DFT results

formula  space group  system  method  remark  result
ordered CaSnAs0.5P0.5  P4mm  -  HSE06 hybrid DFT  doubtful: it includes the strain energy of another functional's geometry  ΔHf -0.78 eV/atom
ordered CuGaS0.5Te1.5  C2  +5.4% [100]/[010] shear strain  r2SCAN+SOC  -  calculated VBM–CBM gap 0.58 eV